Computed values

zincblende Ge0.5Si0.5, Mn_i center, chemical potentials referenced to the elemental phases / HSE06 (remark: a lower state may be missing; a hybrid suits this metal reservoir poorly; not checked against measurements) / formation energy with Fermi level in mid gap: 1.56 eV / most stable charge with Fermi level in mid gap: 1 e / formation energy with Fermi level at valence band top (charge +2): 0.63 eV / formation energy with Fermi level at valence band top (charge +1): 1.01 eV / formation energy with Fermi level at valence band top (charge 0): 1.96 eV
α-germanium selenide, F_Se center, chemical potentials referenced to the elemental phases / rev-vdW-DF2 with HSE06 band edges (remark: not checked against measurements) / formation energy with Fermi level in mid gap: -1.64 eV / most stable charge with Fermi level in mid gap: 1 e
wurtzite aluminum nitride, B_Al center, chemical potentials referenced to the elemental phases / HSE06 (remark: not checked against measurements) / formation energy with Fermi level in mid gap: 2.45 eV / most stable charge with Fermi level in mid gap: 0.00 e / formation energy with Fermi level at valence band top (charge 0): 2.45 eV
zincblende indium arsenide (F-43m, No. 216), Si_i center, chemical potentials referenced to the elemental phases / rev-vdW-DF2 with HSE06 band edges (remark: a lower state may be missing; not checked against measurements) / formation energy with Fermi level in mid gap: 1.89 eV / most stable charge with Fermi level in mid gap: 2 e
2H-WS2 (P63/mmc), Mo on W's site, with the pure elements as reservoirs / rev-vdW-DF2 with HSE06 band edges (remark: not checked against measurements) / formation energy with Fermi level in mid gap: -0.23 eV / most stable charge with Fermi level in mid gap: 0.00 e
Dy2O3 (Ia-3), interstitial Mo, with the pure elements as reservoirs / rev-vdW-DF2 with HSE06 band edges (remark: a lower state may be missing; the guest's 4f shell is frozen; not checked against measurements) / formation energy with Fermi level in mid gap: 3.64 eV / most stable charge with Fermi level in mid gap: 2 e
4H-SiC (P63mc), Ge on Si's site, on the 2b site with 4 C neighbours at a mean 1.89 Å, with the pure elements as reservoirs / rev-vdW-DF2 with HSE06 band edges (remark: not checked against measurements) / formation energy with Fermi level in mid gap: 1.44 eV / most stable charge with Fermi level in mid gap: 0.00 e
B-tantalum pentoxide (C2/c, No. 15), Ir_Ta center, chemical potentials referenced to the elemental phases / HSE06 (remark: a hybrid suits this metal reservoir poorly; not checked against measurements) / formation energy with Fermi level in mid gap: 8.87 eV / most stable charge with Fermi level in mid gap: -1 e / formation energy with Fermi level at valence band top (charge +4): 5.94 eV / formation energy with Fermi level at valence band top (charge +3): 6.14 eV / formation energy with Fermi level at valence band top (charge +2): 6.65 eV / formation energy with Fermi level at valence band top (charge +1): 7.37 eV
hafnium oxide (HfO2) (Pca21, No. 29), H_O center, Wyckoff 4a site with 4 Hf + 3 O neighbours, mean distance 2.33 Å, chemical potentials set to the elemental phases / HSE06 (remark: not checked against measurements) / formation energy with Fermi level in mid gap: 4.16 eV / most stable charge with Fermi level in mid gap: 1 e / formation energy with Fermi level at valence band top (charge +1): 1.12 eV / formation energy with Fermi level at valence band top (charge -1): 11.04 eV
alpha-germanium telluride (R3m, No. 160), Si_Ge center, chemical potentials referenced to the elemental phases / r2SCAN+rVV10 with HSE06 band edges (remark: not checked against measurements) / formation energy with Fermi level in mid gap: 0.57 eV / most stable charge with Fermi level in mid gap: 0.00 e
zincblende indium antimonide (F-43m, No. 216), N_i center, chemical potentials referenced to the elemental phases / HSE06 (remark: an unsure finite-size correction; a lower state may be missing; not checked against measurements) / formation energy with Fermi level in mid gap: 3.29 eV / most stable charge with Fermi level in mid gap: 0.00 e / formation energy with Fermi level at valence band top (charge +1): 3.13 eV / formation energy with Fermi level at valence band top (charge 0): 3.29 eV
cuprous oxide (Cu2O) (Pn-3m, No. 224), Mo_Cu center, chemical potentials referenced to the elemental phases / rev-vdW-DF2 with HSE06 band edges (remark: not checked against measurements) / formation energy with Fermi level in mid gap: 1.70 eV / most stable charge with Fermi level in mid gap: 0.00 e
ferroelectric LiTaO3 (R3c), Ge on Ta's site, with the pure elements as reservoirs / rev-vdW-DF2 with HSE06 band edges (remark: not checked against measurements) / formation energy with Fermi level in mid gap: 5.50 eV / most stable charge with Fermi level in mid gap: -1 e
beta-gallium oxide, Nb_Ga center, 4i Wyckoff site, 6 O neighbours, mean distance 2.00 Å, chemical potentials set to the elemental phases / r2SCAN with HSE06 band edges (remark: a lower state may be missing; not checked against measurements) / formation energy with Fermi level in mid gap: -2.98 eV / most stable charge with Fermi level in mid gap: 2 e
zirconia (ZrO2) (Pca21, No. 29), Mn_Zr center, chemical potentials referenced to the elemental phases / rev-vdW-DF2 with HSE06 band edges (remark: not checked against measurements) / formation energy with Fermi level in mid gap: 6.10 eV / most stable charge with Fermi level in mid gap: -1 e
ordered Ge0.25Si0.75 (P-4m2, No. 115), Sn_Si center, ordered alloy, 2g site coordinated by 2 Si and 2 Ge (mean distance 2.38 Å), elemental reservoirs / r2SCAN with HSE06 band edges (remark: not checked against measurements) / formation energy with Fermi level in mid gap: 0.50 eV / most stable charge with Fermi level in mid gap: 0.00 e
3C-gallium phosphide, S_P center, chemical potentials referenced to the elemental phases / r2SCAN with HSE06 band edges (remark: not checked against measurements) / formation energy with Fermi level in mid gap: 0.00 eV / most stable charge with Fermi level in mid gap: 1 e
anatase titanium dioxide, Cr_i center, chemical potentials referenced to the elemental phases / r2SCAN with HSE06 band edges (remark: a lower state may be missing; not checked against measurements) / formation energy with Fermi level in mid gap: -4.86 eV / most stable charge with Fermi level in mid gap: 4 e
ZnInGaO4 (R3m), Au on Zn's site, with the pure elements as reservoirs / rev-vdW-DF2 with HSE06 band edges (remark: not checked against measurements) / formation energy with Fermi level in mid gap: 4.20 eV / most stable charge with Fermi level in mid gap: 1 e
wurtzite ZnO (P63mc), interstitial Ag, with the pure elements as reservoirs / HSE06 (remark: a lower state may be missing; not checked against measurements) / formation energy with Fermi level in mid gap: 3.36 eV / most stable charge with Fermi level in mid gap: 1 e / formation energy with Fermi level at valence band top (charge +1): 2.09 eV
rutile MgF2 (P42/mnm), interstitial Cu, with the pure elements as reservoirs / rev-vdW-DF2 with HSE06 band edges (remark: a lower state may be missing; not checked against measurements) / formation energy with Fermi level in mid gap: 3.38 eV / most stable charge with Fermi level in mid gap: 1 e
disilicon dinitride oxide (Si2ON2) (Cmc21, No. 36), Ti_Si center, chemical potentials referenced to the elemental phases / r2SCAN with HSE06 band edges (remark: not checked against measurements) / formation energy with Fermi level in mid gap: 0.12 eV / most stable charge with Fermi level in mid gap: 0.00 e
YAG (YAG), Sn_Al center, at the 16a Wyckoff position, CN = 6 (O), d_avg = 1.92 Å, Δμi = 0 for all exchanged species, referenced to the pure elements / rev-vdW-DF2 with HSE06 band edges (remark: not checked against measurements) / formation energy with Fermi level in mid gap: 4.21 eV / most stable charge with Fermi level in mid gap: 1 e
cubic strontium titanate (Pm-3m, No. 221), H_O center, chemical potentials referenced to the elemental phases / rev-vdW-DF2 with HSE06 band edges (remark: not checked against measurements) / formation energy with Fermi level in mid gap: 2.84 eV / most stable charge with Fermi level in mid gap: 1 e